Calculations on trigonal NbV5 (P-3m1) with SOGGA yield a density of states within about 0.2 eV of the Fermi level of 1.623 states/eV per atom.

Calculations on tetragonal Ti2W2CN (I-4m2) with DFT-PBEsol yield a lowest optical phonon at the zone centre (negative if imaginary) of 118.9 cm⁻¹.

With DFT (r2SCAN), we obtain for neutral Al_{Au} in orthorhombic Sr2Au2Al (Fdd2) (cell size N_atoms = 30) a mean outward shift of the defect site's first shell of neighbours of 0.041 Å and a largest shift of a host atom of 0.361 Å.

With vdW-DF2, we obtain for ZrPd7As2 (I4/mmm) (remark: doubtful: it includes the strain energy of another functional's geometry) a formation energy of -0.3 eV/atom.

With r²SCAN+rVV10, we obtain for a (11-20) slab of hexagonal CsPo (P6_3/mmc) (6.2 Å thick layer) (remark: doubtful: it includes the strain energy of another functional's geometry) a surface energy of 0.3 J/m2.

With PET-OMat-S (machine-learned potential), we obtain for monoclinic SnGe5Se3S3 (Cm) a bulk modulus of 34 GPa.

Experimentally, InS (orthorhombic, Pnnm) has an electron mass of 0.4 m_e. Calculations on rhombohedral indium monosulfide (R-3m) with r²SCAN+D3(BJ)-ATM+SOC yield a mean electron effective mass of 0.18 m_e.

With hybrid DFT (HSE06), we obtain for a (10-10) slab of hexagonal CaCuBi (P6_3mc) (4.0 Å thick layer) (remark: doubtful: it includes the strain energy of another functional's geometry) a surface energy of 0.7 J/m2.